We ran DD-RSH-CAM on a Nb-for-Ge substitution in α-GeSe and found that its d_NN(Nb–Se) at q = +2 is 2.63 Å, its niobium displacement from the lattice site in the +2 charge state is 0.56 Å, its d_NN(Nb–Se) at q = +1 is 2.62 Å, its niobium displacement from the lattice site in the +1 charge state is 0.56 Å, its d_NN(Nb–Se) at q = 0 is 2.62 Å and its niobium displacement from the lattice site in the 0 charge state is 0.81 Å.
When the gas-phase protolysis Sc(MeCp)3 + CH3OH → Sc(CH3O)(MeCp)2 + MeCpH (MeCpH: 1-methylcyclopentadiene) is calculated with transition-state theory with Eckart tunneling on ωB97M-V//ωB97X-D3(BJ) (remark: this method missed its lab check on rates; overstated, as the saddle lies below the reactants), the decadic logarithm of the fraction of reactive collisions in the infinite-pressure limit at 100 °C is -1.9, the decadic logarithm of the fraction of reactive collisions in the infinite-pressure limit at 200 °C is -2.7, the decadic logarithm of the fraction of reactive collisions in the infinite-pressure limit at 300 °C is -3.1 and the decadic logarithm of the fraction of reactive collisions in the infinite-pressure limit at 400 °C is -3.4.
When vacancy-mediated Pd diffusion in RuSi (Pm-3m, No. 221) (on Ru's site, paired with a vacancy of Ru, rich limits set by the pure elements or spontaneous vacancies, ignoring other compounds) is calculated with optB86b-vdW on r2SCAN geometries (remark: the same calculation in r2SCAN missed its lab check; may not be converged with the cell's size; an upper bound; diffusion in real samples may be far faster), the E_a for diffusion, equilibrium c_v, Ru-rich is 4.65 eV and the E_a for diffusion, equilibrium c_v, Si-rich is 4.05 eV.
When dissociation of H from adsorbed SiH2OC(CH3)(CHC(CH3)(O)), leaving SiHOC(CH3)(CHC(CH3)(O))* with H* also adsorbed, at Pt(111) is calculated with rev-vdW-DF2 (remark: not checked against measurements), the reaction energy for separately adsorbed reactants and products is -1.13 eV.
When an O atom (of a hydroxyl; neighbours Ga at 1.96 Å (which has 5 O), Zn at 2.11 Å (5 O); H at 0.981 Å; 0.98 Å from the defect) at interstitial H (charge -1; as a hydroxyl; nearest metals Ga at 2.5 Å, Zn at 2.7 Å, Ga at 2.8 Å, Zn at 2.9 Å and In at 2.9 Å) in amorphous phase of In-Ga-Zn-O with 1:3:6 cation stoichiometry is calculated with DFT (r2SCAN) (remark: not checked against measurements; a learned potential made the glass; metals trap two of the electrons, and in HSE06 such forms are almost never as stable as charge +1; includes a lasting rearrangement of the glass; without the cell's charged background, about 0.2 eV higher per unit of positive charge; with the core hole its sign may differ), the initial-state O 1s core-level binding energy shift relative to the O average in the defect-free film is -0.58 eV and the initial-state O 1s core-level shift (CLS) from the same atom's binding energy in the pristine structure is -0.13 eV.
When the Hf-vacancy pair (Hf_Ge–V_Ge) in α-quartz GeO2 (charge -1, spin 1/2, about C1 symmetry, nucleus: Hf with 6 O at 1.97 to 2.57 Å, part of the defect, 2.57 Å from the atom with the most spin) is calculated with hybrid DFT (HSE06), the net spin within the atom's Voronoi cell is -0.003 electrons and the integrated d spin density inside the atomic PAW sphere is -0.002 electrons.
When an O atom (neighbours Ga at 1.85 Å (which has 4 O), Zn at 1.90 Å (4 O), Ga at 1.93 Å (3 O); 3.07 Å from the defect) at an O vacancy (charge 0; the missing O was bonded to 1 Ga and 2 Zn; nearest metals Zn at 1.6 Å, Ga at 1.6 Å, Zn at 2.1 Å, Zn at 3.3 Å and Ga at 3.3 Å) in amorphous phase of In-Ga-Zn-O with 1:1:2 cation stoichiometry (1 eV broadening, energy scale calibrated to ZnO's measured peak) is calculated with LAK with a full core hole on r2SCAN geometries (remark: not checked against measurements; a learned potential made the glass; includes a lasting rearrangement of the glass), the maximum cross-section σ_max of the 1st of 2 O K-edge absorption peaks is 1.10 Mb and the peak absorption cross section at the oxygen K edge (2nd peak out of 2) is 0.83 Mb.
When the reaction W-O + HCl → W-Cl + H-O of one molecule with one W-O bond in WO3 in the amorphous state (at one 1.93 Å bond picked as typical, with the attacked W bonded to 6 O, and the leaving O to 2 W at an angle of 109° to the bond, in the product) is calculated with r2SCAN+rVV10 (remark: a learned potential made the glass; its cells are open ones, with large voids; the attacked bond doesn't fully break), the Bader atomic charge Q of the attacked tungsten centre is 3.01 e, the net Bader charge on the departing O is -1.24 e, the net Bader charge on the reacting molecule's Cl is -0.43 e and the QTAIM charge of the transferred H atom is 0.71 e.
When vacancy-mediated Ir diffusion in OsAl (Pm-3m, No. 221) (on Os's site, paired with a vacancy of Os) is calculated with optB86b-vdW on r2SCAN geometries (remark: not checked against measurements), the vacancy–solute binding energy, positive for attraction is 0.09 eV.
We ran hybrid DFT (HSE06) on a dangling bond on Si bonded to two C and one O, near the interface between SiO2 and the underlying 3C-SiC(001) (0.8 Å into the 3C-SiC from interface 1, total charge 0, reaction: Si• + H2O → Si-OH + H) (remark: one path at one site in one model; the bonds that change differ from those named; the products have a lower arrangement; not checked against measurements) and found that its ΔE_rxn is 1.74 eV.
We ran r2SCAN+rVV10 on a bilayer of H-WSTe (S-W-Te from the bottom) on H-WSTe (Te-W-S from the bottom) sliding from AbA BcB to AbA CaC stacking (sites lettered from the bottom, anions in capitals) (remark: not checked against measurements) and found that its shear domain wall energy (Frenkel-Kontorova model) is 0.981 eV/nm, its formation energy of a tensile domain wall within the FK model is 1.527 eV/nm and its width of a tensile domain wall in the Frenkel–Kontorova model is 6.42 nm.
When a Ga atom (with a share of the trapped electrons; neighbours O at 1.88, 1.96 and 2.00 Å; nearest metal In at 2.77 Å; 1.57 Å from the defect) at an O vacancy holding one H (charge -1; as H on metal; the missing O was bonded to 3 Ga; nearest metals Ga at 1.6 Å, In at 2.2 Å, Ga at 2.3 Å, Ga at 2.9 Å and Ga at 3.4 Å) in non-crystalline In-Ga oxide of metal composition In:Ga = 1:2 is calculated with r2SCAN ΔSCF (remark: not checked against measurements; a learned potential made the glass; metals trap two of the electrons, and in HSE06 such forms are almost never as stable as charge +1; without the cell's charged background, about 0.2 eV higher per unit of positive charge), the E_B(Ga 2p) − ⟨E_B(Ga 2p, defect-free film)⟩ is -0.66 eV.